1. Y2AuAl8 in #123: r2SCAN meta-GGA Y 4d electron count per atom (filled states) 2.7, mean energy of the filled yttrium 4d states measured from the Fermi level -2.68 eV, Au 5d electron count per atom (filled states) 9.5, mean energy of the filled gold 5d states measured from the Fermi level -7.04 eV, Al 3p electron count per atom (filled states) 2.1, mean energy of the filled aluminum 3p states measured from the Fermi level -3.66 eV
2. Sr8P5H in #82: r2SCAN+rVV10 P 3p electron count per atom (filled states) 4.9, centre of gravity of the occupied P 3p states with respect to the top of the valence band -1.02 eV, H 1s electron count per atom (filled states) 1.6, centre of gravity of the occupied H 1s states with respect to the top of the valence band -3.05 eV
3. AuF5 in C2/c: r2SCAN+rVV10 Au 5d electron count per atom (filled states) 8.0, mean energy of the filled gold 5d states measured from the Fermi level -5.03 eV, F 2p electron count per atom (filled states) 5.4, mean energy of the filled fluorine 2p states measured from the Fermi level -2.46 eV
4. Pb3P6O6N8 in P-3: r2SCAN meta-GGA O 2p electron count per atom (filled states) 5.0, centre of gravity of the occupied O 2p states with respect to the top of the valence band -3.72 eV, N 2p electron count per atom (filled states) 4.4, centre of gravity of the occupied N 2p states with respect to the top of the valence band -3.84 eV
5. Na4CuTeO6 in #15: r2SCAN+U Cu 3d electron count per atom (filled states) 9.2, centre of gravity of the occupied Cu 3d states with respect to the top of the valence band -3.44 eV, Te 5s electron count per atom (filled states) 0.7, centre of gravity of the occupied Te 5s states with respect to the top of the valence band -9.26 eV, Te 5p electron count per atom (filled states) 1.3, centre of gravity of the occupied Te 5p states with respect to the top of the valence band -5.20 eV
6. Ti13Ni2 in #2: r2SCAN meta-GGA Ti 3d electron count per atom (filled states) 3.0, mean energy of the filled titanium 3d states measured from the Fermi level -1.38 eV, Ni 3d electron count per atom (filled states) 8.8, mean energy of the filled nickel 3d states measured from the Fermi level -2.69 eV
7. BaMgSbF in #129: r2SCAN+rVV10 F 2p electron count per atom (filled states) 5.7, centre of gravity of the occupied F 2p states with respect to the top of the valence band -5.47 eV
8. Rb3AgMn2Br9 in #164: r2SCAN+U+rVV10 Br 4p electron count per atom (filled states) 5.6, mean energy of the filled bromine 4p states measured from the Fermi level -2.23 eV
9. Ni5RuRh6 in Cmmm: r2SCAN meta-GGA Ni 3d electron count per atom (filled states) 8.7, mean energy of the filled nickel 3d states measured from the Fermi level -2.20 eV, Ru 4d electron count per atom (filled states) 7.2, mean energy of the filled ruthenium 4d states measured from the Fermi level -3.23 eV, Rh 4d electron count per atom (filled states) 8.3, mean energy of the filled rhodium 4d states measured from the Fermi level -3.06 eV
10. Ca4Ag2Ge in R-3m: r2SCAN meta-GGA Ag 4d electron count per atom (filled states) 9.9, mean energy of the filled silver 4d states measured from the Fermi level -5.23 eV, Ge 4s electron count per atom (filled states) 1.8, mean energy of the filled germanium 4s states measured from the Fermi level -8.13 eV, Ge 4p electron count per atom (filled states) 4.2, mean energy of the filled germanium 4p states measured from the Fermi level -1.80 eV
11. Ca6Ge5N2 in #59: r2SCAN meta-GGA Ge 4s electron count per atom (filled states) 1.5, mean energy of the filled germanium 4s states measured from the Fermi level -8.45 eV, Ge 4p electron count per atom (filled states) 3.3, mean energy of the filled germanium 4p states measured from the Fermi level -2.59 eV, N 2p electron count per atom (filled states) 4.6, mean energy of the filled nitrogen 2p states measured from the Fermi level -3.20 eV
12. CaZn2AlSi in #119: r2SCAN meta-GGA Zn 3d electron count per atom (filled states) 9.9, mean energy of the filled zinc 3d states measured from the Fermi level -7.89 eV, Al 3p electron count per atom (filled states) 2.8, mean energy of the filled aluminum 3p states measured from the Fermi level -3.77 eV, Si 3p electron count per atom (filled states) 3.6, mean energy of the filled silicon 3p states measured from the Fermi level -3.56 eV